Computed values

We ran RPBE on r²SCAN+rVV10 geometries on one Ta atom on free-standing monolayer 1T-ZrS2 with one S vacancy in the upper face (remark: the same calculation in r2SCAN+rVV10 missed its lab check; a lower state that displaces an atom of the sheet isn't counted) and found that its binding strength at the deepest site, measured from the isolated atom (positive if bound) is 5.57 eV and its energy at the most stable site relative to an adatom on the pristine sheet is -0.24 eV.
We ran PBEsol on rescaled r²SCAN geometries on the Al–Al solute pair (both atoms on Cu lattice sites) in cubic Cu (copper) (Fm-3m, cubic) (108-site supercell, 4.39 Å apart, on lattice sites 4.37 Å apart, sharing 2 host neighbours) (remark: the same calculation in r2SCAN missed its lab check on indium's pairs in Cu and Ag; may not be converged with the k-mesh) and found that its binding energy (positive for attraction) is -0.002 eV.
When isolated Ag atom on a suspended pristine 1T-SnS2 monolayer is calculated with RPBE on r²SCAN+rVV10 geometries (remark: the same calculation in r2SCAN+rVV10 missed its lab check), the binding strength at the deepest site, measured from the isolated atom (positive if bound) is 0.91 eV and the saddle-point energy for passing through, measured from the free-atom limit is 1.74 eV.
When one Ru atom on free-standing monolayer h-BN with an isolated B vacancy, rim-substituted by 3 O atoms is calculated with HSE06+rVV10 on r²SCAN+rVV10 geometries (remark: the same calculation in r2SCAN+rVV10 missed its lab check), the binding strength at the deepest site, measured from the isolated atom (positive if bound) is 0.57 eV, the saddle-point energy for passing through, measured from the free-atom limit is 1.90 eV, the energy at the most stable site relative to an adatom on the pristine sheet is 0.23 eV and the ΔETS for passing through the sheet (ref. adatom on pristine sheet) is 2.70 eV.
We ran RPBE on r²SCAN+rVV10 geometries on free-standing defect-free h-BN monolayer with one Pt adatom, at 4% biaxial tensile strain (remark: the same calculation in r2SCAN+rVV10 missed its lab check) and found that its binding strength at the deepest site, measured from the isolated atom (positive if bound) is 1.30 eV and its saddle-point energy for passing through, measured from the free-atom limit is 3.54 eV.
We ran HSE06+rVV10 on r²SCAN+rVV10 geometries on Au/1H-MoS2 free-standing monolayer with a four-S vacancy cluster made of two adjacent empty columns (one Au atom) (remark: the same calculation in r2SCAN+rVV10 missed its lab check) and found that its binding strength at the deepest site, measured from the isolated atom (positive if bound) is 3.63 eV, its saddle-point energy for passing through, measured from the free-atom limit is -1.58 eV, its energy at the most stable site relative to an adatom on the pristine sheet is -2.83 eV and its ΔETS for passing through the sheet (ref. adatom on pristine sheet) is -0.78 eV.
When the Cu-Cu pair (Cu on Al's site) in Al (Fm-3m) (108-site supercell, 4.01 Å apart, on lattice sites 3.99 Å apart, sharing 4 host neighbours) is calculated with RPBE on rescaled r²SCAN geometries (remark: the same calculation in r2SCAN missed its lab check on indium's pairs in Cu and Ag; takes r2SCAN's k-mesh correction, which is too large for this functional; may not be converged with the k-mesh), the binding energy (positive for attraction) is 0.030 eV.
When one Cr atom on free-standing monolayer h-BN with a six-atom hole (one ring) whose 6 rim atoms each carry one H is calculated with r²SCAN+rVV10 (remark: this method missed its lab check), the binding strength at the deepest site, measured from the isolated atom (positive if bound) is 0.32 eV, the saddle-point energy for passing through, measured from the free-atom limit is 0.73 eV, the formation energy at the most stable site, referenced to bulk Cr is 3.42 eV, the saddle-point energy for Cr permeation through the sheet, relative to bulk Cr is 4.48 eV, the energy at the most stable site relative to an adatom on the pristine sheet is -0.07 eV and the ΔETS for passing through the sheet (ref. adatom on pristine sheet) is 0.99 eV.